Calculated properties

Q: What does r2SCAN+U give for Bi1 Cr1 O12 Sr3 Tc3 in R3, No. 146?
A: The density is 6.83 g/cm³ and the energy above competing phases is 25 meV/atom.

Q: What does r²SCAN give for B2 Na1 Rh2 in Fddd, No. 70?
A: The density is 5.95 g/cm³, the energy above competing phases is 1 meV/atom, the cohesive energy is 5.20 eV/atom and the states at Fermi level is 0.22 per eV per atom.

Task: estimate the r²SCAN result for Hf1 Ir1 in Cmcm, No. 63.
Answer: density 17.26 g/cm³, cohesive energy 7.80 eV/atom and states at Fermi level 0.312 per eV per atom

Experiment gives Eu1 Ge1 Li2 S4 (I-42m) a density of 3.694 g/cm³ (tetragonal, 173 K, calculated from X-ray cell).
Q: What does PBE give for Eu1 Ge1 Li2 S4 in I-42m, No. 121?
A: The density is 3.66 g/cm³, the energy above competing phases is -13 meV/atom and the cohesive energy is 3.88 eV/atom.

Q: What does r2SCAN+D4 give for I4 Te4 Zr3 in P3m1, No. 156?
A: The density is 5.45 g/cm³ and the energy above competing phases is 104 meV/atom.

Q: What does r2SCAN+U give for Ag2 Al1 Cr1 O4 in P-3m1, No. 164?
A: The density is 6.49 g/cm³ and the energy above competing phases is 7 meV/atom.

Q: What does r2SCAN+U give for Ag2 Ba1 Mn1 O8 V2 in P-3, No. 147?
A: The density is 5.43 g/cm³ and the energy above competing phases is 8 meV/atom.

Task: estimate the r2SCAN+U result for Co1 O4 Rb1 V1 in P63, No. 173.
Answer: density 3.55 g/cm³ and energy above competing phases -4 meV/atom